{"formula": "Co3Cu3H2", "sg": "P-3m1", "xc": "DFT (r2SCAN)", "net spin moment [μ_B/atom]": 0.00}
{"formula": "RuIrTeO6", "sg": "P21", "xc": "r²SCAN+rVV10", "ΔEf [eV/atom]": -1.08}
{"formula": "AuSnF3", "sg": "P-1", "xc": "r²SCAN+rVV10", "mass density [g/cm3]": 8.25, "E_hull (compound itself excluded from the hull) [meV atom⁻¹]": 45, "cohesive energy per atom [eV/atom]": 4.06, "electronic DOS g(EF) [per eV per atom]": 0.06}
{"formula": "AuAl2TiS5", "sg": "C2/m", "xc": "r²SCAN+rVV10", "remark": "the magnetic order is undecided", "site magnetic moment (max.) [μ_B]": 0.73, "magnetization [T]": 0.06, "spin polarization ratio at the Fermi energy (absolute value) [%]": 100, "energy of the lowest non-ferromagnetic order relative to the ferromagnetic state [meV per magnetic atom]": 1}
{"formula": "Cd2TeSe", "sg": "P-4m2", "xc": "G₀W₀@r²SCAN (with r²SCAN's spin-orbit coupling added)", "calculated spin-orbit-corrected G0W0 minimum direct gap [eV]": 1.30, "calculated difference between the direct and fundamental band gaps (G0W0+SOC) [eV]": 0.00}
{"formula": "Mg3ScN3", "sg": "P2/m", "xc": "DFT (r2SCAN)", "ΔEf [eV/atom]": -1.17}
{"formula": "LiMnRuO4", "sg": "P3121", "xc": "r²SCAN+U", "mass density [g/cm3]": 5.09, "E_hull (compound itself excluded from the hull) [meV atom⁻¹]": 59, "electronic DOS g(EF) [per eV per atom]": 0.31}
{"formula": "Mn3PdP4", "sg": "P21/m", "xc": "DFT (r2SCAN)", "mass density [g/cm3]": 6.35, "E_hull (compound itself excluded from the hull) [meV atom⁻¹]": 50, "cohesive energy per atom [eV/atom]": 3.91, "electronic DOS g(EF) [per eV per atom]": 0.46}